Computed values

Task: estimate the rev-vdW-DF2 result for the band of the antisymmetric C-H stretch of CH3 bonded to Mo (one mode per cell) at the reacting site after the step O-MoCl4* + AlMe3 → O-MoMeCl3* + AlMe2Cl (earlier: MoCl5 binds at O-H and loses Cl as HCl) on α-cristobalite SiO2(101) with 4.9 single silanols per nm² (1.6 nm² cell) (remark: such values missed their lab check in r2SCAN+rVV10; the product may have lower forms).
Answer: wave number (harmonic) 3069 1/cm